When InGa3TeSe3 (P3m1) is calculated with PBE0, the calculated lowest direct bandgap is 1.796 eV.